First-principles data

At the r²SCAN+rVV10 level, Np₃TlRb₄Se₈ (space group R3̄m) shows a Rb 4p electron count per atom (filled states) of 6.0, an occupied Rb 4p band center relative to the Fermi level of -11.39 eV, a Tl 6s electron count per atom (filled states) of 1.7, an occupied Tl 6s band center relative to the Fermi level of -4.45 eV, a Tl 6p electron count per atom (filled states) of 1.2 and a Np 6d electron count per atom (filled states) of 2.0.